First-principles data

Crystal, Space group, Case, Theory, Remark, Result
Pt2Rh2CuAl3, "Pmm2, #25", (2+2) SL, DFT-PBEsol, -, mean atomic volume 13.6 Å³ per atom
InSnCu2, "P-3m1, #164", (4+4) SL, DFT-r2SCAN, -, calculated energy gap 0.00 eV
Mg2CoRhGa3, "P2/m, #10", (2+2) SL, DFT-r2SCAN, doubtful, lattice constant a 6.806 angstrom; conventional unit-cell parameter β 110.3 degrees
ScHf2As, Cmcm, -, SevenNet-l3i5 (machine-learned potential), -, mean atomic volume 20.8 Å³ per atom